First-principles data

| Crystal | Symmetry | Method | Result |
|---|---|---|---|
| MgCo2B2 | I4/mmm | r2SCAN meta-GGA | C11 321 GPa; C12 157 GPa; C13 118 GPa; C33 315 GPa; C44 115 GPa; C66 187 GPa |
| RbTlCdBr4 | #11 | r2SCAN+rVV10 | electron density-of-states effective mass 1.8 m_0; conduction band effective density of states N_c at 300 K 5.8e+19 per cm³; E_CB2 − E_CB1 0.38 eV; hole effective mass m_p* 2.4 m_0; hole density-of-states effective mass 3.4 m_0; N_V (300 K) 1.6e+20 per cm³ |
| YRhCu4 | Cmmm | r2SCAN meta-GGA | unscreened plasma frequency 4.44 eV; Fermi velocity v_F (rms) 5.92 ×10⁵ m/s; resistivity–mean free path product (ρλ) 15.8 ×10⁻¹⁶ Ω m²; min. plasma freq. 3.10 eV; maximum plasma energy ħω_p 5.69 eV; resistivity scaling figure of merit ρλ for the best axis 9.90 ×10⁻¹⁶ Ω m² |
| La2PdCu3Zn4 | #115 | r2SCAN meta-GGA | average volume of lanthanum atoms by Bader partitioning 22.4 Å3; average volume of palladium atoms by Bader partitioning 21.1 Å3; average volume of copper atoms by Bader partitioning 17.5 Å3; average volume of zinc atoms by Bader partitioning 16.5 Å3 |